Simulation summary

| crystal | symmetry | case | functional | γ_surf [J m⁻²] |
|---|---|---|---|---|
| K2HfH6 | P-62m | (10-10) surface, 5.4 Å film | PET-OMAD-S (machine-learned potential) | 0.44 |
| (100)-oriented tetragonal ZrPS surface | P4/nmm | 5.3-Å-thick slab | MACE-MPA-0 (machine-learned potential) | 1.10 |